Calculated properties

With Tersoff (force field), we obtain for GeSi11 [Cm, no. 8] (biaxially strained by -2.4% in the (001) plane) an energy relative to the unstrained cell of 13.27 meV/atom and a mean in-plane stress, positive in tension of -4.451 GPa. With PET-OMAD-S (machine-learned potential), we obtain for Al2Mo [I4_1/amd, no. 141] (under biaxial strain of +2% in the (001) plane, other dimensions fixed) an energy relative to the unstrained cell of 11.38 meV/atom and a mean in-plane stress, positive in tension of 5.881 GPa. Calculations on corundum-type In2O3 (biaxially strained by -2.4% in the (0001) plane) with PET-MAD-S 1.6 (machine-learned potential) yield an energy relative to the unstrained cell of 15.81 meV/atom and a mean in-plane stress, positive in tension of -8.364 GPa. Calculations on N2O3Zr3 [Cmc2_1, no. 36] (under biaxial strain of -2.25% in the (001) plane, other dimensions fixed) with DFT (PBE) yield an energy relative to the unstrained cell of 21.56 meV/atom and a mean in-plane stress, positive in tension of -10.70 GPa. With PET-OMat-S (machine-learned potential), we obtain for TiNiSi2 [P4/mmm] (-3% biaxial strain in the (001) plane) an energy relative to the unstrained cell of 17.94 meV/atom and a mean in-plane stress, positive in tension of -7.843 GPa. With PET-OMat-S (machine-learned potential), we obtain for AsLuSb [C2, no. 5] (uniaxial [010] strain of -1.5%) an energy relative to the unstrained cell of 2.595 meV/atom and a uniaxial stress, positive in tension of -2.347 GPa. Calculations on Fe [I4/mmm] (+0.8% uniaxial strain along [100]) with SevenNet-0 (machine-learned potential) (remark: doubtful) yield an energy relative to the unstrained cell of 0.123 meV/atom and a uniaxial stress, positive in tension of 0.445 GPa. Calculations on ordered Hg0.5Zn0.5Se [P3m1, no. 156] (uniaxial [1-100] strain of +2.4%) with PW91 yield an energy relative to the unstrained cell of 1.779 meV/atom and a uniaxial stress, positive in tension of 0.919 GPa. Calculations on AgNiCu2Al4 [Pmmm] (+1.5% biaxial strain in the (001) plane) with PET-OMat-S (machine-learned potential) yield an energy relative to the unstrained cell of 1.039 meV/atom and a mean in-plane stress, positive in tension of 0.773 GPa. With DFT (PBEsol), we obtain for ordered Ba0.5Sr0.5ZrO3 [P4/mmm, no. 123] (under biaxial strain of +3.6% in the (001) plane, other dimensions fixed) an energy relative to the unstrained cell of 41.40 meV/atom and a mean in-plane stress, positive in tension of 11.98 GPa. Calculations on Al2Ga2InN6Sc [Cm, no. 8] (biaxially strained by +1% in the (100) plane) with DFT (r2SCAN) yield an energy relative to the unstrained cell of 2.196 meV/atom and a mean in-plane stress, positive in tension of 3.029 GPa. Calculations on Ba2CaWO6 [Fm-3m] (+0.8% biaxial strain in the (001) plane) with PET-MAD-S 1.6 (machine-learned potential) yield an energy relative to the unstrained cell of 1.498 meV/atom and a mean in-plane stress, positive in tension of 2.058 GPa. With MACE-MPA-0 (machine-learned potential), we obtain for GeMgN4Sn2 [C2, no. 5] (under +1.5% shear between [001] and [010]) an energy relative to the unstrained cell of 0.297 meV/atom and a shear stress of 0.418 GPa. With rigid-ion Morse (force field), we obtain for ordered BaZr0.5Ti0.5O3 [Fm-3m, no. 225] (uniaxial [001] strain of +1%) an energy relative to the unstrained cell of 0.758 meV/atom and a uniaxial stress, positive in tension of 1.743 GPa. Calculations on C3GeSn4 [P3m1, no. 156] (biaxially strained by -0.75% in the (11-20) plane) with PET-MAD-S 1.6 (machine-learned potential) yield an energy relative to the unstrained cell of 1.338 meV/atom and a mean in-plane stress, positive in tension of -1.546 GPa. Calculations on AlN5Sc3Y [Imm2, no. 44] (biaxially strained by -1.2% in the (010) plane) with DFT (r2SCAN) yield an energy relative to the unstrained cell of 5.111 meV/atom and a mean in-plane stress, positive in tension of -5.813 GPa.